DFT results

Within r²SCAN+rVV10, a hexagonal TaS₂(0001)/cubic ZrRu(110) junction is found to have a work of separation of 2.60 J/m², a shortest distance across of 2.31 Å and a contact potential of 1.75 eV.
Within r²SCAN+rVV10, Pnma MoO3(100) on C2/c Ta2O5(110) is found to have a work of separation of 0.389 J/m², a shortest distance across of 2.21 Å and an interface dipole of -0.260 eV.
Pt(001) deposited on Hf-terminated SrHfO₃(101) (orthorhombic perovskite type) was studied in r²SCAN+rVV10 (remark: this method failed a lab check: a work of adhesion's change between two substrates), where its work of separation equals 1.84 J/m², its work of adhesion (at most twice the metal's surface energy) equals 1.84 J/m² and its contact angle equals 105 degrees.
Within r²SCAN+rVV10, Li(110) deposited on Ta-terminated Ta₂N(0001) (ε-Fe2N type) is found to have a work of separation of 2.23 J/m², a work of adhesion (at most twice the metal's surface energy) of 1.10 J/m², a contact angle of 0 degrees and a spacing of 2.48 Å.
F-43m GaSb(111)A on P63/mmc SrCuAs(0001), fit 2 was studied in r²SCAN+rVV10, where its work of separation equals 1.25 J/m², its shortest distance across equals 2.62 Å and its interface dipole equals 2.31 eV.
Within r²SCAN+rVV10, a rhombohedral KLaO₂(0001)/tetragonal Ca₄P₂O(001) junction, lattice match 2 is found to have a work of separation of 0.213 J/m², a shortest distance across of 3.33 Å and an interface dipole of -0.692 eV.
Within r²SCAN+rVV10, P-3m1 MgBr2(0001) on R-3m Sr2NI(10-14), fit 2 is found to have a work of separation of 0.200 J/m², a shortest distance across of 3.55 Å and an interface dipole of -0.395 eV.
Within r²SCAN+rVV10, a hexagonal Co(101̄0)/hexagonal NiSb(101̄0) junction is found to have a work of separation of 2.72 J/m², a shortest distance across of 2.52 Å and a contact potential of 0.0858 eV.
Within r²SCAN+rVV10, a cubic Mo(100)/cubic NbN(100) junction is found to have a work of separation of 5.85 J/m², a shortest distance across of 2.12 Å and a contact potential of 0.621 eV.
Within r²SCAN+rVV10, Pnma NaMgF3(101) on P4/nmm WO3(001), fit 2 is found to have a work of separation of 0.357 J/m², a shortest distance across of 2.12 Å and an interface dipole of 0.719 eV.
P-3m1 CaO2H2(0001) on P63/mmc MoTe2(0001) was studied in r²SCAN+rVV10, where its work of separation equals 0.280 J/m², its shortest distance across equals 3.06 Å and its interface dipole equals -0.521 eV.
Within r²SCAN+rVV10, a cubic GaN(110)/orthorhombic BeSiN₂(010) junction is found to have a work of separation of 1.83 J/m², a shortest distance across of 1.80 Å and an interface dipole of 0.0311 eV.
Within r²SCAN+rVV10, Im-3m W(110) on P4/mmm TaRu(110), fit 4 is found to have a work of separation of 6.19 J/m², a shortest distance across of 2.59 Å and a contact potential of 0.163 eV.
a TiO₂(101) [I4₁/amd]/monoclinic Nb₂O₅(100) junction was studied in r²SCAN+rVV10, where its work of separation equals 1.17 J/m², its shortest distance across equals 2.01 Å and its interface dipole equals -0.294 eV.
a rhombohedral CaCO₃(101̄1)/orthorhombic SnWO₄(010) junction, lattice match 2 was studied in r²SCAN+rVV10, where its work of separation equals 0.465 J/m², its shortest distance across equals 2.16 Å and its interface dipole equals 0.396 eV.
Within r²SCAN+rVV10, a cubic Rb₂Te(111)/orthorhombic AlInN₂(100) [wurtzite (11-20)] junction is found to have a work of separation of 0.437 J/m², a shortest distance across of 2.86 Å and an interface dipole of -2.40 eV.